Computed values

HSEsol predicts that NbVO5 in No. 8 (-1.6% biaxial strain in the (001) plane) has a theoretical direct gap E_g,dir of 3.524 eV.